Computed values

Nb3VB4 (space group Cm) was studied in r2SCAN, where its average bond length from Nb to its 7 closest atoms equals 2.407 Å and its average bond length from V to its 7 closest atoms equals 2.382 Å.